1. TaPtGa in F-43m: PET-OMAD-S (machine-learned potential) polycrystalline P-wave velocity 4.439 km s⁻¹, polycrystalline transverse sound velocity 2.196 km s⁻¹, ΘD (elastic) 280.2 K
2. InGaPSb in P3m1, trigonal, [0001], [1-100] shear strain component = +4.5%: DFT-r2SCAN (remark: without LO-TO splitting) highest-frequency Γ mode without LO–TO splitting 329 cm^-1
3. Th2N2Se in P-3m1, +1% uniaxial strain along [1-100]: DFT-PBEsol total (electronic + ionic) dielectric constant 21.5
4. CsRbK2ZnP2 in R3m, rhombohedral: PET-OMat-S (machine-learned potential) lowest optical-branch frequency at the BZ center (negative for an imaginary mode) 36.94 cm^-1